## tetragonal TiAl3 (titanium trialuminide) in I4/mmm, V_Al–C complex, lowest-energy V_Al site, C coordination: 2 Ti + 3 Al, incl. E_f(V_Al), μ_C from CH4 with H2 released, μ_Al from pure Al
RPBE on rescaled r²SCAN geometries results
remark: not checked against measurements
E_sol (no ZPE): 3.67 eV
zero-point-corrected dissolution energy (zero-point term from r²SCAN): 3.13 eV

## interstitially incorporated In in amorphous Si3N4, q = +2, midgap Fermi level, mean over the most stable site in each supercell
PBEsol on r²SCAN geometries results
remark: not checked against measurements; a learned potential made the glass; the guest binds to a flaw of the glass in some cells; the glass settled further in some cells
solution energy with respect to elemental bulk In: 2.49 eV
solution energy relative to a free In atom: -0.23 eV

## interstitial Be impurity in hydrogenated silicon carbonitride dielectric (amorphous SiCN:H, [H] = 39 at.%), q = +2, midgap Fermi level, mean over the most stable site in each supercell
PBEsol on r²SCAN geometries results
remark: not checked against measurements; the glass is a bond-switching model; the glass settled further in some cells
solution energy with respect to elemental bulk Be: 1.66 eV
solution energy relative to a free Be atom: -2.32 eV

## hydrogenated amorphous SiCN with 39 atomic percent hydrogen (simulated as Si36N22C28H54), one HCl molecule, at the minimum-energy site of one simulation cell, centre 2.69 Å from the closest atom of the guest-free glass, closest contact H···H = 1.48 Å
PBE0-D3(BJ) on r²SCAN+rVV10 geometries results
remark: not checked against measurements; the glass is a bond-switching model; for the intact gas, which may also react with the glass
dissolution energy (referenced to the free gas, negative if favorable): -0.47 eV

## hexagonal TiB2 (titanium diboride) in P6/mmm, Ag_Ti defect
optB86b-vdW on r²SCAN geometries results
remark: not checked against measurements; may not be converged with the cell's size
solution energy of Ag relative to bulk Ag and bulk Ti: 6.73 eV

## vitreous Zr2Al2O7, one He atom, most stable location in one simulation box, center-to-nearest-atom distance in undisturbed glass: 2.29 Å, shortest contact: He···O 2.38 Å
rev-vdW-DF2 on r²SCAN+rVV10 geometries results
remark: not checked against measurements; a learned potential made the glass
dissolution energy (referenced to the free gas, negative if favorable): 0.25 eV

## low-density amorphous SiO2, one Cl2 molecule, most stable location in one simulation box, center-to-nearest-atom distance in undisturbed glass: 3.52 Å, shortest contact: Cl···O 2.91 Å
PBE0-D3(BJ) on r²SCAN+rVV10 geometries results
remark: not checked against measurements; the glass is a bond-switching model
dissolution energy (referenced to the free gas, negative if favorable): -0.50 eV

## an extra P atom in amorphous WN, relaxed from the largest voids, mean over sites
RPBE on r²SCAN geometries results
remark: not checked against measurements; a learned potential made the glass; the glass settled further at some sites
solution energy with respect to elemental bulk P: 0.84 eV

## cubic TiC (titanium monocarbide) in Fm-3m, Co_Ti defect, rich conditions defined by equilibrium with the elemental solids or by vacancy formation energies falling to zero, other intermetallic or compound phases disregarded
optB86b-vdW on r²SCAN geometries results
remark: not checked against measurements
solution energy of Co under Ti-rich conditions, relative to bulk Co: 3.10 eV
solution energy of Co under C-rich conditions, relative to bulk Co: 2.24 eV

## a-SiOC (9 at.% C, H-free, Si42C10O64 supercell), one Ar atom, most stable location in one simulation box, center-to-nearest-atom distance in undisturbed glass: 3.38 Å, shortest contact: Ar···O 3.39 Å
PBE0-D3(BJ) on r²SCAN+rVV10 geometries results
remark: not checked against measurements; the glass is a bond-switching model
dissolution energy (referenced to the free gas, negative if favorable): -0.26 eV

## tetragonal Ti2N (dititanium nitride) in P42/mnm, Pt_Ti defect
r²SCAN results
remark: not checked against measurements
solution energy of Pt relative to bulk Pt and bulk Ti: 2.84 eV

## orthorhombic TiSi2 (titanium disilicide) in Fddd, Mn_Ti defect, rich conditions defined by equilibrium with the elemental solids or by vacancy formation energies falling to zero, other intermetallic or compound phases disregarded
r²SCAN results
remark: not checked against measurements
solution energy of Mn under Ti-rich conditions, relative to bulk Mn: 1.44 eV
solution energy of Mn under Si-rich conditions, relative to bulk Mn: -0.15 eV

## hexagonal Co (cobalt) in P63/mmc, bound vacancy–boron pair, ferromagnetic host, boron adjacent to 12 cobalt atoms, counting the energy to form the vacancy, supplied by B2H6 giving off H2
r²SCAN on rescaled RPBE geometries results
remark: not checked against measurements; this functional tends to overestimate metals' moments
E_sol (no ZPE): 1.07 eV
dissolution energy with RPBE zero-point correction: 0.65 eV

## added aluminum atom in amorphous SiO2 with OH/Si = 1/6, q = +2, midgap Fermi level, mean over the most stable site in each supercell
DD-PBE0 on r²SCAN geometries results
remark: not checked against measurements; the glass is a bond-switching model
solution energy relative to a free Al atom: -2.67 eV

## interstitially incorporated Cu in amorphous Si3N4, q = +2, midgap Fermi level, mean over the most stable site in each supercell
r²SCAN results
remark: not checked against measurements; a learned potential made the glass; the guest binds to a flaw of the glass in some cells
solution energy with respect to elemental bulk Cu: 2.98 eV
solution energy relative to a free Cu atom: -0.91 eV

## hexagonal Ti (titanium) in P63/mmc, Mn_Ti defect
PBEsol on r²SCAN geometries results
remark: not checked against measurements
Mn defect formation energy (reference: elemental bulk Mn): 0.48 eV

## trigonal Nb2N (diniobium nitride) in P-31m, Cu_i defect
RPBE on r²SCAN geometries results
remark: not checked against measurements
Cu defect formation energy (reference: elemental bulk Cu): 4.14 eV

## cubic Al3Sc (scandium trialuminide) in Pm-3m, Ir_Sc defect
PBEsol on r²SCAN geometries results
remark: not checked against measurements
solution energy of Ir relative to bulk Ir and bulk Sc: 1.49 eV

## interstitially incorporated Au in amorphous Ru50Ta50, relaxed from the largest voids, site-averaged
r²SCAN results
remark: not checked against measurements; a learned potential made the glass
solution energy with respect to elemental bulk Au: 0.57 eV
E_sol at the saddle point of the easiest hop, referenced to bulk Au: 2.01 eV

## porous organosilica glass (SiCOH) with Me/Si = 2/3 (simulation cell: Si27C18O45H54), one CO molecule, most stable location in one simulation box, center-to-nearest-atom distance in undisturbed glass: 2.81 Å, shortest contact: C···H 2.84 Å
rev-vdW-DF2 on r²SCAN+rVV10 geometries results
remark: not checked against measurements; the glass is a bond-switching model
dissolution energy (referenced to the free gas, negative if favorable): -0.22 eV

## interstitial Sb atom in fluorinated silicate glass (SiOF) containing 7% F, q = +1, midgap Fermi level, mean over the most stable site in each supercell
PBEsol on r²SCAN geometries results
remark: not checked against measurements; the glass is a bond-switching model
solution energy with respect to elemental bulk Sb: 3.41 eV
solution energy relative to a free Sb atom: 0.31 eV

## organosilicate glass (SiCOH) with CH3/Si = 1/3 (Si30C10O55H30 model), one CO molecule, most stable location in one simulation box, center-to-nearest-atom distance in undisturbed glass: 3.27 Å, shortest contact: O···H 2.89 Å
r²SCAN on r²SCAN+rVV10 geometries results
remark: not checked against measurements; the glass is a bond-switching model; a lower site may be missing
dissolution energy (referenced to the free gas, negative if favorable): -0.10 eV

## an extra Ti atom in amorphous Ta50Si20N30, relaxed from the largest voids, mean over sites
PBEsol on r²SCAN geometries results
remark: not checked against measurements; a learned potential made the glass
solution energy with respect to elemental bulk Ti: -1.21 eV

## interstitially incorporated Pd in amorphous Ta36Si14N50, relaxed from the largest voids, site-averaged
r²SCAN results
remark: not checked against measurements; a learned potential made the glass; the glass settled further at some sites
solution energy with respect to elemental bulk Pd: 0.47 eV

## hexagonal Ti5Si3 (pentatitanium trisilicide) in P63/mcm, Ru_i defect
RPBE on r²SCAN geometries results
remark: not checked against measurements
Ru defect formation energy (reference: elemental bulk Ru): 1.11 eV

## interstitially incorporated In in amorphous W2N, relaxed from the largest voids, site-averaged
r²SCAN results
remark: not checked against measurements; a learned potential made the glass; the glass settled further at some sites
solution energy with respect to elemental bulk In: 1.20 eV

## tetragonal WSi2 (tungsten disilicide) in I4/mmm, In_Si defect
r²SCAN results
remark: not checked against measurements; may not be converged with the cell's size
solution energy of In relative to bulk In and bulk Si: 2.34 eV

## Ti2AlN in P63/mmc, H trapped at a vacancy of N, H next to 6 Ti, including the vacancy's formation, H taken from H2 gas, removed N referred to the pure element
RPBE on rescaled r²SCAN geometries results
remark: not checked against measurements
E_sol (no ZPE): 3.42 eV
zero-point-corrected dissolution energy (zero-point term from r²SCAN): 3.45 eV

## non-crystalline SiO2 with 1 mol of OH per 6 mol of Si (simulation cell Si36O75H6), one Xe atom, most stable location in one simulation box, center-to-nearest-atom distance in undisturbed glass: 3.08 Å, shortest contact: Xe···O 3.21 Å
PBE0-D3(BJ) on r²SCAN+rVV10 geometries results
remark: not checked against measurements; the glass is a bond-switching model
dissolution energy (referenced to the free gas, negative if favorable): -0.09 eV

## hydrogenated amorphous silicon carbonitride (SiCN:H) with 21% H (modelled as Si46N32C26H28), one HF molecule, at one cell's lowest site, centred 2.07 Å from the nearest atom of the undisturbed glass, closest contact H to N 1.44 Å
PBE0-D3(BJ) on r²SCAN+rVV10 geometries results
remark: not checked against measurements; the glass is a bond-switching model; for the intact gas, which may also react with the glass
dissolution energy (referenced to the free gas, negative if favorable): -0.84 eV

## interstitially incorporated Li in amorphous W2N, relaxed from the largest voids, site-averaged
RPBE on r²SCAN geometries results
remark: not checked against measurements; a learned potential made the glass; the glass settled further at some sites
solution energy with respect to elemental bulk Li: -0.81 eV

## OSG network (SiCOH) of composition Si32C16O48H32 whose bridging units are 25% CH2, one CH4 molecule, at the minimum-energy site of one simulation cell, centre 3.17 Å from the closest atom of the guest-free glass, closest contact H···H = 2.69 Å
PBE0-D3(BJ) on r²SCAN+rVV10 geometries results
remark: not checked against measurements; the glass is a bond-switching model
dissolution energy (referenced to the free gas, negative if favorable): -0.32 eV